Computed values

Task: estimate the HSE06, as a correction to r2SCAN+rVV10 result for the (11-2) surface of monoclinic BiO(AsO4) [C2/c].
Answer: ionisation energy by HSE06 8.59 eV and electron affinity by HSE06 at the most stable face 6.20 eV

Task: estimate the HSE06, with the vacuum from r2SCAN+rVV10 result for the (0001) surface of AlSn2I3Cl4 [P-3].
Answer: ionisation energy by HSE06 7.15 eV and electron affinity by HSE06 at the most stable face 5.08 eV

Q: What does HSE06, as a correction to r2SCAN+rVV10 give for a triclinic Sn3(SO4)2(SeO4)4(001) slab [P-1]?
A: The ionisation energy by HSE06 is 10.64 eV and the electron affinity by HSE06 at the most stable face is 6.24 eV.

Task: estimate the HSE06, as a correction to r2SCAN+U+rVV10 result for the (100) surface of monoclinic NiV2O6 (nickel(II) metavanadate) [C2/c].
Answer: ionisation energy by HSE06 9.85 eV and electron affinity by HSE06 at the most stable face 5.92 eV

Q: What does HSE06, as a correction to r2SCAN+rVV10 give for a tetragonal RbCuZnTe2(102) slab [I-4m2] (remark: about 2.6 eV less on a face of like energy; the crystal distorts in a learned potential)?
A: The ionisation energy by HSE06 is 4.69 eV and the electron affinity by HSE06 at the most stable face is 2.76 eV.

Q: What does HSE06, as a correction to r2SCAN give for a monoclinic Sm2MgZrO6(11-2) slab [P21/c] (against: GaAs) (remark: 4f levels left out)?
A: The ionisation energy by HSE06 is 7.63 eV and the electron affinity by HSE06 is 1.58 eV.

Q: What does HSE06, as a correction to r2SCAN+rVV10 give for the (001) surface of KCuSnSe3 [C2/c] (against: TiO2)?
A: The ionisation energy by HSE06 is 4.44 eV and the electron affinity by HSE06 is 3.54 eV.

Q: What does HSE06, as a correction to r2SCAN+rVV10 give for a monoclinic Cd2Si2SbAs3(110) slab [C2] (against: TiO2)?
A: The ionisation energy by HSE06 is 5.14 eV and the electron affinity by HSE06 is 4.01 eV.

Q: What does HSE06, as a correction to r2SCAN give for the (112) surface of GdAlO3 perovskite [Pnma] (against: SiC) (remark: about 0.3 eV less on a face of like energy)?
A: The ionisation energy by HSE06 is 7.92 eV and the electron affinity by HSE06 is 1.09 eV.

Q: What does HSE06, as a correction to r2SCAN give for a trigonal KY2AgO4(0001) slab [P-3m1] (against: InP) (remark: about 3.5 eV more on a face of like energy)?
A: The ionisation energy by HSE06 is 1.61 eV and the electron affinity by HSE06 is -2.68 eV.

Q: What does HSE06, with the vacuum from r2SCAN+rVV10 give for the (0001) surface of Nb2MoO6(SO4)2 [R-3]?
A: The ionisation energy by HSE06 is 10.67 eV and the electron affinity by HSE06 at the most stable face is 7.90 eV.

Task: estimate the HSE06, as a correction to r2SCAN+rVV10 result for a rhombohedral AgInF6(0001) slab [R-3] (remark: about 1.8 eV more on a face of like energy).
Answer: ionisation energy by HSE06 9.26 eV and electron affinity by HSE06 at the most stable face 6.36 eV

Q: What does HSE06, as a correction to r2SCAN+rVV10 give for a tetragonal Mg4MnO5(310) slab [I4/m] (against: CdTe)?
A: The ionisation energy by HSE06 is 4.07 eV and the electron affinity by HSE06 is -0.03 eV.

Q: What does HSE06, as a correction to r2SCAN+rVV10 give for the (101) surface of Pb3O2(OH)2·H2O [P42/nmc] (against: GaAs)?
A: The ionisation energy by HSE06 is 5.58 eV and the electron affinity by HSE06 is 1.62 eV.

Q: What does HSE06, as a correction to r2SCAN+rVV10 give for an orthorhombic Mg3CdSe4(010) slab [Pmn21] (against: water) (remark: about 0.4 eV less on a face of like energy)?
A: The ionisation energy by HSE06 is 6.86 eV and the electron affinity by HSE06 is 3.60 eV.

Task: estimate the HSE06, as a correction to r2SCAN+rVV10 result for an alpha-gallium(III) fluoride(01-12) slab (against: GaAs) (remark: about 1.1 eV less on a face of like energy).
Answer: ionisation energy by HSE06 13.35 eV and electron affinity by HSE06 5.95 eV

Q: What does HSE06, as a correction to r2SCAN+rVV10 give for a monoclinic LiCuSiS3(010) slab [Cc] (remark: a learned potential puts a cut that couldn't be used 0.12 J/m² lower)?
A: The ionisation energy by HSE06 is 6.00 eV and the electron affinity by HSE06 is 2.94 eV.

Task: estimate the HSE06, as a correction to r2SCAN result for the (010) surface of M'-YTaO4 [P2/c] (against: SiC).
Answer: ionisation energy by HSE06 8.68 eV and electron affinity by HSE06 2.99 eV

Task: estimate the HSE06, as a correction to r2SCAN+U+rVV10 result for a trigonal MnCrHfO7(0001) slab [P-3].
Answer: ionisation energy by HSE06 9.95 eV and electron affinity by HSE06 at the most stable face 6.15 eV

Task: estimate the HSE06, as a correction to r2SCAN+rVV10 result for the (021) surface of orthorhombic CuCrO4 (cupric chromate) [Pnma].
Answer: ionisation energy by HSE06 8.51 eV and electron affinity by HSE06 at the most stable face 5.64 eV

Q: What does HSE06, as a correction to r2SCAN+rVV10 give for the (01-15) surface of rhombohedral InF3 (indium trifluoride) [R-3c] (remark: about 1.0 eV less on a face of like energy)?
A: The ionisation energy by HSE06 is 12.33 eV and the electron affinity by HSE06 at the most stable face is 5.84 eV.

Q: What does HSE06, as a correction to r2SCAN+rVV10 give for the (001) surface of LiUO2(AsO4)·4H2O [P4/n]?
A: The ionisation energy by HSE06 is 8.92 eV.

Q: What does HSE06, as a correction to r2SCAN+rVV10 give for the (0001) surface of trigonal Bi2MgO6 (magnesium bismuthate) [P-31m]?
A: The ionisation energy by HSE06 is 9.26 eV and the electron affinity by HSE06 at the most stable face is 7.20 eV.

Task: estimate the HSE06, as a correction to r2SCAN result for the (10-1) surface of Sc2HfO5 [C2/c] (against: GaAs) (remark: about 0.6 eV less on a face of like energy).
Answer: ionisation energy by HSE06 7.99 eV and electron affinity by HSE06 2.15 eV

Q: What does HSE06, as a correction to r2SCAN+rVV10 give for the (010) surface of Nb2Mo3O14 [Imm2] (remark: the crystal distorts in a learned potential)?
A: The ionisation energy by HSE06 is 9.48 eV and the electron affinity by HSE06 at the most stable face is 6.95 eV.

Q: What does HSE06, as a correction to r2SCAN+rVV10 give for the (0001) surface of Li2VF6 [R-3]?
A: The ionisation energy by HSE06 is 9.39 eV and the electron affinity by HSE06 at the most stable face is 6.01 eV.

Task: estimate the HSE06, as a correction to r2SCAN+rVV10 result for an orthorhombic GaAl3Ge4As4O24(110) slab [Pmm2].
Answer: ionisation energy by HSE06 9.54 eV and electron affinity by HSE06 at the most stable face 5.73 eV

Q: What does HSE06, as a correction to r2SCAN+rVV10 give for a monoclinic KNa3Sr2Te2I4(10-1) slab [C2/m] (against: InP)?
A: The ionisation energy by HSE06 is 4.91 eV and the electron affinity by HSE06 is 1.31 eV.

Task: estimate the HSE06, as a correction to r2SCAN+rVV10 result for a rhombohedral La6WO12(0001) slab [R-3] (against: Si).
Answer: ionisation energy by HSE06 6.41 eV and electron affinity by HSE06 1.85 eV

Q: What does HSE06, as a correction to r2SCAN+rVV10 give for the (100) surface of Tl2ReTc3O16 [P-1] (remark: about 1.0 eV less on a face of like energy)?
A: The ionisation energy by HSE06 is 8.90 eV and the electron affinity by HSE06 is 6.06 eV.

Q: What does HSE06, as a correction to r2SCAN+U give for a monoclinic CaYNiTaO6(010) slab [Pc] (against: GaAs) (remark: about 0.4 eV less on a face of like energy)?
A: The ionisation energy by HSE06 is 7.66 eV and the electron affinity by HSE06 is 2.54 eV.

Q: What does HSE06, as a correction to r2SCAN+rVV10 give for an orthorhombic GeAsSe(001) slab [Pnna]?
A: The ionisation energy by HSE06 is 5.89 eV and the electron affinity by HSE06 is 3.91 eV.